Computed values

Formula, Case, Method, Remark, Ground-state Bader charge of O [e], "Final-state partial charge on O from Bader analysis, including the charge of the core hole [e]"
pristine MgO(100), "surface O atom (bonded to 5 Mg, and to Al of the adsorbate; 0.3 Å above the adsorbate-free surface's top heavy atom) beside intact adsorbed AlEt3, θ = 0.71 nm⁻²", r2SCAN on r2SCAN+rVV10 geometries, -, -1.72, -0.99
clean m-ZrO2(-111), "surface O atom (bonded to H and 2 Zr; 0.1 Å above the adsorbate-free surface's top heavy atom) beside reacted SiMe3(OH) (split into C3H9OSi (on Zr) and H (on O)), θ = 0.75 nm⁻²", r2SCAN on r2SCAN+rVV10 geometries, other products may be lower, -1.34, -0.82